First-principles data

[MACE-MPA-0 (machine-learned potential)] monoclinic LaThN2I (P21/m, no. 11), at 2 GPa (remark: without LO-TO splitting): maximum zone-center phonon frequency (no LO-TO splitting) = 563 cm-1
[PBEsol] ZrPdSi (Pnma) (remark: without LO-TO splitting): maximum zone-center phonon frequency (no LO-TO splitting) = 367 cm-1